compound & space group & case & functional & remark & surface formation energy [J m-2] \\
\hline
rutile GeO2 & P42/mnm & (110) surface & DFT-r2SCAN & - & 1.15 \\
K$_7$AgSi$_4$O$_{12}$ (001) & No. 6 & - & DFT-r2SCAN & perhaps lowered by a distortion & 0.45 \\
Hf2Zr4AgHg & Pmmm & (112) surface & r2SCAN+rVV10 & - & 2.03 \\
Mg32TeSe25S6 & P3m1 & (11-20) surface & DFT-r2SCAN & perhaps lowered by a distortion & 0.64 \\
Sc$_5$Zr$_5$N$_4$ (0001) & No. 164 & - & DFT-PBEsol & - & 1.65 \\
Al$_2$Rh$_4$O$_9$ (01$\bar{1}$3) & No. 165 & - & DFT-r2SCAN & - & 1.82 \\
Y$_2$WO$_6$ (yttrium oxytungstate) & No. 19 & (102) slab & DFT-r2SCAN & - & 1.09 \\
YHf$_2$Re$_6$ (101) & No. 63 & - & DFT-r2SCAN & - & 2.90 \\
Ti$_6$TaSnO (012) & No. 31 & - & DFT-r2SCAN & - & 2.00 \\
RhCuZn$_2$Sb$_2$ (103) & No. 122 & - & r2SCAN+rVV10 & - & 1.16 \\
Zr30BeIn4CBi18 & P31m & (10-11) surface & DFT-r2SCAN & - & 1.17 \\
Ag$_2$CdSnSe$_2$S$_2$ (110) & No. 7 & - & r2SCAN+rVV10 & - & 0.38 \\
AgWO$_3$ (310) & No. 221 & - & DFT-r2SCAN & perhaps lowered by a distortion & 0.82 \\
Ti3BO & Pnma & (101) surface & DFT-r2SCAN & - & 2.49 \\
Al(NH3)PO4 & P3 & (10-12) surface & r2SCAN+D4 & - & 0.89 \\
TlScO2(OH)2 & Pm & (110) surface & r2SCAN+rVV10 & - & 1.01 \\
TlCuZn$_{14}$S$_{16}$ (201) & No. 115 & - & DFT-r2SCAN & may be polar & 0.63 \\
Ti$_2$RuIr$_2$Ge$_2$ (102) & No. 122 & - & DFT-r2SCAN & - & 2.04 \\
CaCu$_3$Ga (103) & No. 107 & - & DFT-PBEsol & - & 0.95 \\
Cs4SnSe4 & P-43n & (100) surface & r2SCAN+rVV10 & perhaps lowered by a distortion & 0.29 \\
Pd8Au7In3 & Cmmm & (100) surface & r2SCAN+rVV10 & - & 1.54 \\
Zr$_3$As (021) & No. 63 & - & DFT-r2SCAN & - & 1.80 \\
NaCu$_4$Cd$_2$Ga$_5$ (101) & No. 127 & - & DFT-r2SCAN & - & 0.72 \\
MnN & F-43m & (111) surface & DFT-r2SCAN & - & 1.23 \\